DFT results

Calculations on the (001) facet of Ag2Pd3Pt (P21/m, No. 11) (8.4 Å thick layer) with EV93 yield a density of states within about 0.2 eV of the Fermi level of 1.109 states/eV per atom.
Calculations on the (110) facet of IrMoTaTi (F-43m, No. 216) (6.6 Å thick layer) with BEEF-vdW yield a density of states within about 0.2 eV of the Fermi level of 0.910 states/eV per atom.
Calculations on TaWC (P-3m1) with r2SCAN-L yield a density of states within about 0.4 eV of the Fermi level of 0.352 states/eV per atom.
With DFT-PBEsol, we obtain for the (10-11) facet of ferric oxide (R-3c, No. 167) (7.8 Å thick layer) a density of states within about 0.2 eV of the Fermi level of 0.653 states/eV per atom, a spin polarisation near the Fermi level of -53.74 % and a largest spin moment on one atom of 2.589 μB.